1. Ba2AlH7 [C2/c]: HSE06 calculated direct band gap 4.17 eV
2. K4OBr2 [I4/mmm]: HSE06 calculated direct band gap 2.20 eV, calculated E_g (with SOC) 2.19 eV
3. Ga₂TeSe₂ [I4₁md]: HSE06 calculated direct band gap 2.66 eV, calculated E_g (with SOC) 2.32 eV
4. CrO₅P [Pnma]: HSE06+D3 calculated direct band gap 3.43 eV, density ρ 3.32 g/cm³, energy relative to the most stable decomposition products 98 meV atom⁻¹
5. Mn2GeI6 [P-31m]: r2SCAN+U+rVV10 calculated direct band gap 3.10 eV
6. trivanadium pentoxide [P2/c]: HSE06 calculated direct band gap 2.03 eV, density ρ 4.73 g/cm³, energy relative to the most stable decomposition products -11 meV atom⁻¹; vs expt.: optical gap 0.62 eV (monoclinic, low-temperature, below the 430 K transition, optical data), density 4.76 g/cm³ (Magnéli phase)
7. Sr2V3O9 [Cc]: HSE06 calculated direct band gap 3.24 eV, density ρ 4.21 g/cm³, energy relative to the most stable decomposition products 0 meV atom⁻¹
8. GaSr₂SbS₅ [Pnma]: r2SCAN+rVV10 calculated direct band gap 2.35 eV